Task: estimate the r2SCAN+rVV10 result for Sr3ThTe7 (Imm2, orthorhombic).
Answer: DOS-weighted average of E − EF over occupied Te 5p states -1.94 eV

Task: estimate the r2SCAN+rVV10 result for La2AgBi4 (P-4m2).
Answer: DOS-weighted average of E − EF over occupied Bi 6s states -10.55 eV, Bi 6p PDOS per atom integrated over occupied states 3.4 and DOS-weighted average of E − EF over occupied Bi 6p states -2.02 eV